r²SCAN molecular dynamics run on cubic gallium(III) phosphide (GaP) in F4̄3m, PKA on the P sublattice, 144-atom simulation box at 0 K, 4 bonded Ga neighbours, knock-on along [0.32 -0.48 1] at 26° to the direction towards one of them, Ga atom 2.1 Å forward along the recoil axis and 1.0 Å off it (remark: may be off, as a trajectory didn't conserve energy well) finished: peak displacement of the struck atom (39.1 eV recoil) = 8.05 Å
r²SCAN molecular dynamics run on AlSb in F-43m, recoiling Al atom, bonded to 4 Sb, 144-atom cell at 0 K, kicked along [-1 0.15 0.55], 46° from pointing at a bonded neighbour, on a line that passes 1.2 Å from the Sb atom 5.0 Å ahead finished: peak displacement of the struck atom (18.8 eV recoil) = 3.76 Å, peak displacement of the struck atom (20.6 eV recoil) = 5.60 Å
r²SCAN molecular dynamics run on cubic indium(III) phosphide (InP) in F4̄3m, PKA on the In sublattice, 144-atom simulation box at 0 K, 4 bonded P neighbours, knock-on along [-1 -0.72 0.65] at 11° to the direction towards one of them, P atom 2.5 Å forward along the recoil axis and 0.5 Å off it finished: peak displacement of the struck atom (17.2 eV recoil) = 3.81 Å
r²SCAN molecular dynamics run on hexagonal silicon carbide (SiC) in P6₃mc, PKA on the Si sublattice, 4H structure, one of the nonequivalent lattice sites, 4-fold coordinated by C, 192-atom simulation cell, T = 0 K, initial velocity along [1 -0.61 -0.39 0.7] at 33° to a nearest-neighbor direction, aimed 0.7 Å wide of the Si atom 3.0 Å ahead finished: peak displacement of the struck atom (35.7 eV recoil) = 2.25 Å, peak displacement of the struck atom (42.8 eV recoil) = 2.44 Å, peak displacement of the struck atom (51.4 eV recoil) = 2.63 Å, peak displacement of the struck atom (61.6 eV recoil) = 2.82 Å, peak displacement of the struck atom (74 eV recoil) = 3.00 Å, peak displacement of the struck atom (81 eV recoil) = 3.10 Å